formula  symmetry  case  functional  average outward relaxation of the first-neighbor shell around the defect [Å]  greatest distance moved by any host atom [Å]
ordered Ge$_{0.375}$Si$_{0.625}$  No. 25  neutral Si monovacancy (site 5 of 5), 32-site supercell  PBEsol  -0.246  0.292
indium nitride InN  No. 216  neutral In monovacancy, 32-site supercell  PBEsol  0.230  0.230
TaNbC  P2/m  neutral C vacancy (next to 4 Nb and 2 Ta), 24-atom cell  LDA  0.040  0.079
ordered Si$_{0.5}$Ge$_{0.5}$  No. 25  neutral Ge monovacancy (site 4 of 4), 24-site supercell  LDA  -0.351  0.452
molybdenum aluminum carbide Mo$_3$Al$_2$C  No. 213  neutral Mo monovacancy, 24-site supercell  PBEsol  -0.073  0.148
Bi$_6$TeSe$_5$  No. 156  neutral Se-on-Bi antisite defect (site 1 of 6), 36-site supercell  PBE+D3(BJ)  -0.026  0.063
titanium vanadium oxide Ti$_3$VO$_8$  No. 1  neutral O monovacancy (site 7 of 8), 36-site supercell  PBEsol  0.111  0.223
alpha-PbMgNa$_2$  -  neutral Na monovacancy, 32-site supercell  r2SCAN  -0.160  0.545